Within HSE, the (100) surface plane of Zr2PtSi2Ge (Pmn21) (8.1 Å thick film) is found to have a work function of 4.1 eV.
Within GGA-PBEsol, the (11-20) surface of Fe2Ni5 (R-3m) (6.1 Å film) is found to have a work function of 4.5 eV.
The (101) surface of WNi4 (I4/m) (11.9 Å film) was studied in OFR2, where its work function equals 4.7 eV.
The (11-20) surface plane of Hf2C (R-3m) (6.5 Å thick film) was studied in WC, where its work function equals 2.8 eV.
Within vdW-DF-cx, the (10-10) surface plane of MgPdGa (P-62m) (8.5 Å thick film) is found to have a work function of 4.0 eV.
Within GGA-PBEsol, the (100) surface plane of CaZn2GaAl (I-4m2) (10.1 Å thick film) is found to have a work function of 4.0 eV.
Within HSEsol, a (10-10) surface slab of Mg5Bi (t_film ≈ 8 Å, surface ∥ parent {11-20}_hex, Cd replacing the outermost Mg) is found to have a work function of 3.8 eV.
The (110) surface plane of Ta3Nb4 (I4/mmm) (7.0 Å thick film) was studied in HSE, where its work function equals 4.8 eV.
The (110) surface of InGaBi2 (C2/m) (12.8 Å film) was studied in HSE12s, where its work function equals 4.1 eV.
Within GGA-PBEsol, the (10-11) surface plane of Pt3Cu2 (R-3m) (9.4 Å thick film) is found to have a work function of 5.3 eV.
Within HSE, a (11-20) surface slab of BaLaAu4 (roughly 7 angstroms thick, using the ordered phase's crystallographic axes, outermost gold atoms replaced by platinum) is found to have a work function of 3.5 eV.
Within HISS, the (110) surface plane of Zr2MnRh (P4/mmm) (11.3 Å thick film) (remark: doubtful) is found to have a work function of 4.0 eV.